Simulation summary

At the r²SCAN+rVV10 level, monoclinic W3SbSe5 in Cm, #8 shows a mean surface energy of the equilibrium shape of 0.48 J/m², a share of the equilibrium shape on its main form of face of 66 %, a flatness of the equilibrium shape of 4.33, an elongation of the equilibrium shape of 1.08 and a formation energy of a 5 nm particle of -0.266 eV per atom.
At the r²SCAN+rVV10 level, ZrS2 in Fd-3m shows a mean surface energy of the equilibrium shape of 0.76 J/m², a share of the equilibrium shape on its main form of face of 54 %, a flatness of the equilibrium shape of 1, an elongation of the equilibrium shape of 1, a sphericity of the equilibrium shape of 0.93 and a formation energy of a 5 nm particle of -1.644 eV per atom.